Computed values

compound; symmetry; method; volume per atom [Å³/atom]
monoclinic CdPbS4Sn2; C2/m; GGA-PBEsol; 23